Computed values

We ran r²SCAN on tetragonal NaAgS (space group I4/mmm) and found that its formation energy is -0.72 eV atom⁻¹. When Mo2GeC (space group P3m1) is calculated with LDA, the formation energy is 0.42 eV atom⁻¹. When TiPd2Hg (space group Fm-3m) is calculated with GGA-PBE (remark: doubtful: it includes the strain energy of another functional's geometry), the formation energy is -0.35 eV atom⁻¹. When orthorhombic PtCoNiSi6 (space group Imm2) is calculated with PET-OMat-S (machine-learned potential), the formation energy is -0.43 eV atom⁻¹. We ran GGA-PBE on Na2TeO4 (space group Fddd) and found that its formation energy is -1.37 eV atom⁻¹. Experiment gives Na2TeO4 (phase not stated) a formation enthalpy of -313 kcal/mol, or -1.94 eV/atom (298 K). We ran LDA on monoclinic MoNb7N8 (space group P2/m) and found that its formation energy is -1.52 eV atom⁻¹. We ran RPBE on rhombohedral VW2N3 (space group R32) (ordered R32 structure with 58% unlike-atom pairs) (remark: doubtful: it includes the strain energy of another functional's geometry) and found that its formation energy is -0.29 eV atom⁻¹. We ran GGA-PBEsol on cubic WAu (space group Pm-3m) and found that its formation energy is 0.77 eV atom⁻¹. We ran GGA-PBEsol on PtPd3Si4 (space group Amm2) and found that its formation energy is -0.61 eV atom⁻¹. We ran r²SCAN on Ba3ZrHf2O9 (space group P-3m1) and found that its formation energy is -3.64 eV atom⁻¹. We ran r²SCAN+D4 on NaI (space group Cmmm) (remark: doubtful: it relaxed to a cell whose proportions differ from the given one's by over 8%) and found that its formation energy is -1.53 eV atom⁻¹. In experiments on NaI (Fm-3m), the formation enthalpy is -287.8 kJ/mol (298 K). We ran revPBE on monoclinic Cu4InGa3O8 (space group C2/m) (remark: doubtful: it includes the strain energy of another functional's geometry) and found that its formation energy is -1.06 eV atom⁻¹.